According to r2SCAN+rVV10, the band of the bend of OH bonded to Si (mixed with the Si-O stretch of OH bonded to Si; umbrella of SiH3 bonded to O; the 2nd highest in wavenumber of 3 such; one mode per cell) at the reacting site after the step O-H* + SiH3(NiPr2) → O-SiH3* + HNiPr2 on amorphous SiO2 with 4.1 OH per nm² (1.5 nm² cell) (remark: one small patch, and a learned potential made the glass; the product may have lower forms) has a participation of the named motion in the band of 43 %.